{"compound": "Sr₄Mn₃ReSi₄", "space_group": "I4̄2m", "method": "PET-OMat-S (machine-learned potential)", "Hill-averaged shear modulus GH [GPa]": 30.10, "aggregate Young's modulus Y (VRH) [GPa]": 74.48, "highest phonon frequency at q = 0 for the cell used in the calculation [cm^-1]": 369.3, "Poisson's ratio νH in the Hill approximation": 0.237, "vL (polycrystal) [km s⁻¹]": 4.301, "isotropic aggregate VS [km s⁻¹]": 2.525}
{"compound": "RhSn", "space_group": "P63/mmc", "method": "LDA", "density of states N(E) averaged over approximately EF ± 0.2 eV [states/eV per atom]": 0.384, "mean magnitude of the group velocity on the Fermi surface [10⁵ m/s]": 7.758}
{"compound": "Sc3In3Ga2N8", "space_group": "P2/m", "system": "Si substituting for Ga (site 2 of 2), 1 in 4", "method": "PET-OMat-S (machine-learned potential)", "energy of substitution [eV]": -0.3}
{"compound": "Hf₂Zn₂Ga", "space_group": "Cmmm", "system": "(110) facet, 4.0 Å thick layer", "method": "PBEsol", "surface energy [J/m^2]": 1.9}
{"compound": "Cs₂TiClBr₅", "space_group": "I4mm", "method": "PBEsol", "remark": "without LO-TO splitting", "highest-frequency Γ mode without LO–TO splitting [cm^-1]": 315}
{"compound": "CoNiPt2", "space_group": "P-1", "method": "SevenNet-l3i5 (machine-learned potential)", "bulk modulus K [GPa]": 233}
{"compound": "PdGaAl", "space_group": "I4mm", "method": "SevenNet-l3i5 (machine-learned potential)", "C44 [GPa]": 32.50, "Poisson's ratio νH in the Hill approximation": 0.452}
{"compound": "CoNiCu₃", "space_group": "R3m", "method": "MACE-MPA-0 (machine-learned potential)", "remark": "without LO-TO splitting", "highest-frequency Γ mode without LO–TO splitting [cm^-1]": 246}
{"compound": "cubic K₃Bi", "system": "neutral interstitial Cu atom, K-rich limit, 32-atom supercell", "method": "PBEsol", "remark": "doubtful", "E_f [eV]": 1.7}
{"compound": "Mg₄YPt₅", "space_group": "P4/mmm", "method": "MACE-MPA-0 (machine-learned potential)", "C11 [GPa]": 94.95, "C12 [GPa]": 113.9, "C13 [GPa]": 107.9, "C33 [GPa]": 151.6, "C44 [GPa]": 59.66}
{"compound": "SnSi₆", "space_group": "C2/m", "system": "neutral vacant Si site (site 3 of 6), Sn-rich limit, 42-atom supercell", "method": "r2SCAN", "E_f [eV]": 2.3}
{"compound": "Fe₂Ir₃", "space_group": "R3̄m", "system": "(101̄1) facet, 9.2 Å thick layer", "method": "r2SCAN", "electron work function [eV]": 4.9}